DFT results

Calculations on a (221) slab of AlTa$_3$ (No. 223) with r2SCAN+rVV10 yield a vacuum work function of 4.07 eV. With r2SCAN meta-GGA, we obtain for a (110) slab of BeGaTa (No. 74) a vacuum work function of 4.06 eV. Calculations on a (103) slab of Al$_{11}$Mn$_4$ (No. 2) with r2SCAN meta-GGA yield a vacuum work function of 4.16 eV. With DFT (PBEsol), we obtain for the (10-11) surface of Ta4Ni3 (P6/mmm) (no spin) a vacuum work function of 3.83 eV. With r2SCAN meta-GGA, we obtain for the (010) surface of PdCrW2O8 (Cmmm) a vacuum work function of 5.17 eV. Calculations on a (112) slab of Pd$_2$Si$_4$Th$_3$ (No. 12) with r2SCAN meta-GGA yield a vacuum work function of 3.58 eV. With r2SCAN meta-GGA, we obtain for the (111) surface of β-MgPd3 (Pm-3m) a vacuum work function of 4.60 eV. With r2SCAN meta-GGA, we obtain for a (111) slab of FeGa$_5$U (No. 123) a vacuum work function of 3.87 eV. With r2SCAN meta-GGA, we obtain for a (114) slab of Cu$_3$Pd$_4$Si (No. 139) a vacuum work function of 4.84 eV. With r2SCAN meta-GGA, we obtain for a (105) slab of CoFe$_4$ (No. 139) a vacuum work function of 4.91 eV. With r2SCAN meta-GGA, we obtain for a (001) slab of AlCo$_2$Pr$_2$ (No. 71) a vacuum work function of 2.01 eV. With r2SCAN meta-GGA, we obtain for a (112) slab of Al$_4$Tb (No. 74) a vacuum work function of 4.16 eV. With r2SCAN meta-GGA, we obtain for the (012) surface of Ca3Zn3Ga8 (Immm) a vacuum work function of 3.67 eV. Calculations on a (112) slab of Ge$_2$HfZn (No. 129) with r2SCAN meta-GGA yield a vacuum work function of 4.47 eV. With r2SCAN meta-GGA, we obtain for the (21-31) surface of CaRh3B2 (P6/mmm) a vacuum work function of 3.72 eV. With r2SCAN meta-GGA, we obtain for a (11$\bar{1}$) slab of InIr (No. 12) a vacuum work function of 4.46 eV. With r2SCAN meta-GGA, we obtain for the (114) surface of MgPd5Ag2 (I4/mmm) a vacuum work function of 4.72 eV. With r2SCAN+rVV10, we obtain for a (105) slab of As$_2$Pd$_2$Sr (No. 139) a vacuum work function of 3.36 eV. With r2SCAN meta-GGA, we obtain for the (001) surface of Hf3BTe3 (P21/m) a vacuum work function of 4.86 eV. Calculations on the (001) surface of TmLuOs (Pnma) with r2SCAN meta-GGA yield a vacuum work function of 3.29 eV. With r2SCAN meta-GGA, we obtain for a (111) slab of CuNi$_2$O$_4$ (No. 227) a vacuum work function of 4.52 eV. Calculations on a (10$\bar{1}$0) slab of BGe$_3$Hf$_5$ (No. 193) with r2SCAN meta-GGA yield a vacuum work function of 4.46 eV. With r2SCAN meta-GGA, we obtain for the (101) surface of Pd5HgSb (P4/mmm) a vacuum work function of 4.59 eV. Calculations on a (170) slab of CoMgSm (No. 63) with r2SCAN meta-GGA yield a vacuum work function of 3.37 eV. Calculations on a (0001) slab of BiLuO$_2$ (No. 166) with r2SCAN meta-GGA yield a vacuum work function of 3.47 eV. With r2SCAN meta-GGA, we obtain for the (011) surface of Ti3SnC (Cmcm) a vacuum work function of 3.83 eV. Calculations on a (100) slab of AuIrTe$_4$ (No. 10) with r2SCAN meta-GGA yield a vacuum work function of 5.19 eV. Calculations on a (112) slab of Ge$_2$Li$_2$Pr (No. 139) with r2SCAN meta-GGA yield a vacuum work function of 3.69 eV. Calculations on the (310) surface of Zr2Zn2In (P4/mbm) with r2SCAN meta-GGA yield a vacuum work function of 4.02 eV. Calculations on a (312) slab of CoPdV$_6$ (No. 200) with r2SCAN meta-GGA yield a vacuum work function of 3.95 eV. Calculations on the (110) facet of Zr4PdCd (P4/mmm) with DFT (PBEsol) yield a vacuum work function of 3.89 eV. With r2SCAN meta-GGA, we obtain for a (311) slab of B$_2$FeIr$_5$Sc$_2$ (No. 127) a vacuum work function of 4.51 eV.